Calculations on AlSb:O (F-43m, [O] = 1.1×10²¹ cm⁻³, 6.25% of the Sb sublattice) (periodic neutral doping, host r2SCAN-rVV10 lattice, site symmetry 3m, without spin-orbit coupling) with LAK on r²SCAN geometries (remark: not checked against measurements) yield an rms electron–impurity matrix element times supercell volume at momentum transfer 1.02 Å⁻¹, 0.02 eV from the band edge of 100 eV Å³.

Calculations on an In atom (bonded to 6 O; 2.79 Å from the defect) at interstitial H (charge +1; as a hydroxyl; nearest metals Zn at 2.2 Å, Zn at 2.5 Å, In at 2.6 Å, In at 2.6 Å and In at 2.8 Å) in amorphous InZnO_x (In/Zn = 1/2) with HSE06 on r²SCAN geometries (remark: such values missed their lab check, which had only other elements; a learned potential made the glass; the sign means little, as η is near 1) yield an indium-115 quadrupolar coupling C_Q of 171 MHz.

Calculations on the dissociation of adsorbed CH3CH2I into CH2CH2I* and H* on Ru(0001) bearing 1.3 2,3-dimethyl-1,3-butadiene per nm² (1.59 nm² cell, dmbd: 2,3-dimethylbutadiene) with RPBE//rev-vdW-DF2 (remark: a reactant or product has no intact minimum; further bonds break past the saddle) yield an activation barrier relative to the adsorbed reactant of 0.20 eV.

With r2SCAN, we obtain for an O atom (bonded to 2 In and 1 Ga; 3.43 Å from the defect) at interstitial H (charge +1; as a hydroxyl; nearest metals In at 2.5 Å, In at 2.6 Å, Ga at 2.6 Å, In at 3.0 Å and In at 3.3 Å) in amorphous In-Ga oxide (In:Ga = 2:1) (remark: not checked against measurements; a learned potential made the glass; without the cell's charged background, about 0.2 eV higher per unit of positive charge; with the core hole its sign may differ) an initial-state O 1s binding energy relative to the average for oxygen in the defect-free film of -0.15 eV and a ΔEB(O 1s, initial state) with respect to the same site in the defect-free cell of 0.16 eV.

With r²SCAN+rVV10, we obtain for the reaction La-O + NH3 → La-NH2 + H-O of one molecule with one La-O bond in non-crystalline La2Si2O7 (one representative site: d(La–O) = 2.68 Å, attacked La neighbors 7 O, leaving O neighbors 1 Si + 3 La, ∠La–O–X = 88°, 102°, 105° from this bond) (remark: barely checked against measurements; a learned potential made the glass; other bonds change too; probably about 0.2 eV too low, to judge by coupled cluster on molecules; the search is unsure in glasses with a metal; includes a lasting rearrangement of the glass; a higher saddle may lie on the way) a transition-state energy relative to the gas-phase molecule and pristine glass of 1.73 eV.

Calculations on Y on Ge's site in rutile GeO2 [P42/mnm] (charge +1, spin 1, about C2v symmetry, nucleus: O with 3 Ge at 1.87 to 1.92 Å, 2.55 Å from the atom with the most spin, mean of 4 alike) with HSE06 yield a net p-electron spin within the atom's projector augmented-wave sphere of 0.027 electrons.

Calculations on N substituting for O next to N substituting for O in monoclinic zirconium oxide (charge +2, spin 1, on the O site with 3 Zr at a mean 2.09 Å and the O site with 3 Zr at a mean 2.09 Å, about C1 symmetry, nucleus: Zr with 6 O at 2.03 to 2.31 Å and 1 N at 2.35 Å, 3.13 Å from the atom with the most spin) with HSE06 (remark: the ground state is unsure) yield a quadrupole interaction constant eQV_zz/h for zirconium-91 of -30.1 MHz, a η of 0.88, a local spin population from Voronoi analysis of 0.051 electrons, a PAW-sphere s spin population of the atom of 0.009 electrons, a net p-electron spin within the atom's projector augmented-wave sphere of 0.004 electrons and a d contribution to the site's PAW-sphere spin magnetisation of 0.030 electrons.

Calculations on NH3 adsorbed on Rh(211) precovered with 1.7 hfac per nm² (1.78 nm² cell, hfac: hexafluoroacetylacetonate) with rev-vdW-DF2 (remark: the layer has a lower arrangement that the search missed; the search may have missed a lower arrangement of the layer) yield a Bader net charge Q_ads of 0.23 e, a ΔΦ_ads of -0.33 eV and a highest harmonic vibrational frequency of the adsorbate of 3440 cm-1.

Calculations on GaSb:Cd (F-43m, N_Cd = 2.7×10²⁰ cm⁻³, 1.56% of Ga sites) (periodically arranged neutral impurities, cell dimensions from r2SCAN+rVV10 for the undoped crystal, no spin-orbit interaction) with LAK on r²SCAN geometries (remark: not checked against measurements) yield a number of delocalised holes introduced per dopant of 1.

With r²SCAN on r²SCAN+rVV10 geometries, we obtain for one HF molecule in non-crystalline GeS2 (bottleneck of one cell, d(center–nearest atom) = 2.37 Å in the unperturbed host, guest–host d_min = 2.02 Å for H···S) (remark: not checked against measurements; a learned potential made the glass) a permeation barrier (highest point on the lowest-barrier path through the glass, relative to the free gas) of 0.03 eV and a migration energy Em (deepest site to the peak of the lowest-barrier path across the glass) of 0.38 eV.

Calculations on a C atom (in CH3AlCl; bonded to 3 H and Al) of reacted AlMe2Cl (split into CH3AlCl (on O) and C2H6 (with CH3 from the slab, with no bond to the surface)) on low-cristobalite SiO2(101) covered with OCH3 at an areal density of 4.9 nm⁻² (surface concentration Γ = 0.61 nm⁻²) with r²SCAN on r²SCAN+rVV10 geometries (remark: other products may be lower) yield a ground-state Bader charge of C of -0.61 e, a Bader atomic charge q(C) in the core-hole final state, hole charge counted of -1.35 e and a core-hole-induced increase in the adsorbate's Bader electron count (overestimates CT) of 0.07.

Calculations on the bound vacancy–sulfur pair in platinum [Fm-3m] (S in 8-fold Pt coordination) with r2SCAN (remark: run without spin, though r2SCAN would give the crystal moments) yield a net Bader charge of sulfur of -0.01 e and a V_Bader(S) of 13.0 Å³.

Calculations on the reaction Ta-N + CH3OH → Ta-OCH3 + H-N of one molecule with one Ta-N bond in amorphous Ta3N5 (at one 1.98 Å bond picked for a low transition state, with the attacked Ta bonded to 5 N, and the leaving N to 3 Ta at angles of 95° and 159° to the bond, in the product) with r²SCAN+rVV10 (remark: a learned potential made the glass; the attacked bond doesn't fully break) yield a Bader atomic charge Q of the attacked tantalum centre of 2.65 e, a q_Bader(leaving N) of -1.54 e, a Bader charge q of the O from the incoming molecule of -1.21 e and a q_Bader(transferred H) of 0.44 e.

With rev-vdW-DF2, we obtain for the reaction chd* → cyclo[CH2CHCHCHCHCH]* + H* on Mo(110) precovered with 10.7 CO per nm² (1.12 nm² cell, chd: 1,3-cyclohexadiene) (remark: this method missed its lab check on clean surfaces' barriers) an activation barrier relative to the adsorbed reactant of 0.51 eV.

Calculations on a Si dangling bond with N_3 back-bonding and an added F, near the Si3N4-on-GaN(1-100) interface (d_int = 4.5 Å (in a-Si3N4, from interface #1)) with HSE06 (remark: one site in one model; the site was built around H, so may be tight; a lower structure may be missing; not checked against measurements) yield an Eb (>0 bound) vs. interstitial F at 4.7 Å in a-Si3N4, EF = E_VBM(GaN) of 2.21 eV, an Eb,F (positive if bound) w.r.t. interstitial F 4.7 Å into amorphous Si3N4 at EF = GaN mid-gap of 2.21 eV and a F binding energy (positive if bound) relative to interstitial F 4.7 Å into amorphous Si3N4, Fermi level at the CBM of GaN of 2.21 eV.

With r2SCAN, we obtain for Sn in the symmetric tilt Σ3(111)/[1-10] GB of fcc Ir (area per solute atom of 0.77 nm²) (remark: not checked against measurements) a solute segregation energy at the as-cleaved fracture surface, no redistribution to more stable sites, relative to a substitutional site in bulk Ir (negative means attraction to the surface) of -2.04 eV.